Calculations on a C atom occupying an O lattice site (C$_\text{O}$) in ZnO (charge 0, spin 1, about C1 symmetry, nucleus: Zn with 3 O at 1.95 to 1.99 Å and 1 C at 2.04 Å, 2.04 Å from the atom with the most spin) with HSE06 hybrid DFT (remark: the isotropic part lacks core polarization) yield an isotropic hyperfine coupling constant of ⁶⁷Zn of 30.7 MHz and a ⁶⁷Zn dipolar hyperfine coupling T (A∥ = a$_{iso}$ + 2T) of 5.86 MHz.
With HSE06 hybrid DFT, we obtain for a vacant Zn site (Va$_\text{Zn}$) in ZnGaInO$_4$ in No. 10 (Ga and Zn ordered in rows, charge -1, spin 1/2, about Cs symmetry, nucleus: Zn with 4 O at 1.96 to 2.02 Å, 4.39 Å from the atom with the most spin) (remark: this charge is never the stable one; the isotropic part lacks core polarization) an isotropic hyperfine coupling constant of ⁶⁷Zn of -2.39 MHz and a ⁶⁷Zn dipolar hyperfine coupling T (A∥ = a$_{iso}$ + 2T) of 0.34 MHz.